crystal; case; functional; remark; harmonic vibrational frequency [1/cm]; anharmonic frequency (Morse estimate) [1/cm]; harmonic wavenumber after deuteration (H → D) [1/cm]
SiO2(101) (α-cristobalite, 4.9 single silanols/nm²); band of the O-H stretch of OH bonded to Hf and Si (one mode per cell) at the reacting site before the step Hf-O-H* + InMe3 → Hf-O-InMe2* + CH4 (earlier: HfCl4 binds at O-H and loses Cl as HCl, then H2O replaces the grafted group's Cl with OH, releasing HCl (three times)), 1.6 nm² cell; r²SCAN+rVV10; such values missed their lab check in r2SCAN+rVV10; 3693; 3501; 2688